Simulation summary

Au monomer on bare GaAs(110); r2SCAN+rVV10; distance to the nearest As atom (at the easiest hop's saddle) 2.64 Å; height above the clean surface's outermost atom (at the easiest hop's saddle) 0.47 Å; Bader charge (at the easiest hop's saddle) -0.33 e; magnitude of its Hirshfeld spin moment (at the easiest hop's saddle) 0.24 μB